Compound  Space group  Functional  Remark  Result
Rb2HgO2 (110)/silicon (110) interface  -  r2SCAN+rVV10  -  work of separation W_sep 1.88 J/m2; shortest distance across the interface 1.60 angstrom; interfacial dipole shift -2.57 eV
cobalt disilicide on a CdZnTe2 (001) substrate  -  r2SCAN with HSE06 band edges  this method failed a lab check: a barrier's change between two contacts on one III–V crystal; this method failed a lab check: a barrier's change between two nitrides or other such compounds on Si or Ge  n-type Schottky barrier height 1.09 eV; p-type Schottky barrier height 0.387 eV
SrMg2As2 (0001)/Cu2CdSiSe4 (010) interface, fit 2  -  r2SCAN+rVV10  -  work of separation W_sep 0.635 J/m2; shortest distance across the interface 2.22 angstrom; interfacial dipole shift -0.520 eV
TaMoN (001)/lead sulfide (100) interface  -  r2SCAN+rVV10 with HSE06 band edges  this method failed a lab check: a barrier's change between two metals on one substrate  p-type Schottky barrier height 1.21 eV
ceria (110) on a copper indium sulfide (110) substrate  -  r2SCAN+rVV10 with HSE06 band edges  -  ΔEv (CeO2 relative to CuInS2) -2.05 eV; ΔEc (CeO2 relative to CuInS2) 0.241 eV
zirconium oxysulfide (110)/calcium zirconate (001) interface  -  r2SCAN+rVV10  -  work of separation W_sep 1.77 J/m2; shortest distance across the interface 2.00 angstrom; interfacial dipole shift 1.45 eV
tin (101)/sodium telluride (111) interface  -  r2SCAN+rVV10  -  shortest distance across the interface 3.17 angstrom; interfacial dipole shift 1.20 eV
bilayer with ZrSeS on top of antimonene  -  r2SCAN+rVV10 with HSE06 band edges  unreliable, as it has next to no gap; this method failed a lab check: barrier for holes  ΔEv (antimonene relative to ZrSeS) 1.18 eV
BaCuScTe3  Cmcm  TASK  -  calculated electronic band gap 0.92 eV
copper tantalum telluride (100) on a barium stannate (100) substrate  -  r2SCAN+rVV10 with HSE06 band edges  -  ΔEv (Cu3TaTe4 relative to BaSnO3) 1.23 eV; ΔEc (Cu3TaTe4 relative to BaSnO3) 0.276 eV
beryllium telluride (110) on a tetragonal barium titanate (110) substrate  -  r2SCAN+rVV10 with HSE06 band edges  -  ΔEv (BeTe relative to BaTiO3) 3.39 eV; ΔEc (BeTe relative to BaTiO3) 2.49 eV
I4/mcm Ta5Si3(101) on P63/mmc K3P(10-10)  -  r2SCAN+rVV10  -  shortest distance across the interface 2.37 angstrom; interfacial dipole shift 2.69 eV